Simulation summary

The etch step NF3(g) → F (on 2 Cu) + NF2 (on 2 Cu) (NF3 breaking its N-F bond) on (110)-oriented copper with a clean surface (1.08 nm^2 surface supercell) was studied in r2SCAN+rVV10, where its Bader charge of the reacting N atom at the transition state equals 0.70 e and its Bader charge of the reacting F atom at the transition state equals -0.35 e.

breakdown of IrH(CO)₂ already adsorbed on iridium (111) into IrH(CO)* and CO* was studied in r2SCAN+rVV10//rev-vdW-DF2 (remark: this method puts whole depositions too far uphill), where its reaction energy (each species adsorbed separately) equals -0.22 eV.